Ta3N5 in Cmcm, Er on Ta's site, on the 4c site with 6 N neighbours at a mean 2.08 Å
functional: r2SCAN
remark: a lower state may be missing
unpaired electrons outside 4f shells (charge -2): 0.0

hafnium zirconate in Cmmm, Gd dopant on a Zr site (Gd_{Zr})
functional: r2SCAN
unpaired electrons outside 4f shells (charge +1): 0.0

GaAl7N8 in Cm, Gd on Ga's site, an ordered alloy
functional: r2SCAN
unpaired electrons outside 4f shells (charge +1): 1
unpaired electrons outside 4f shells (charge 0): 0.0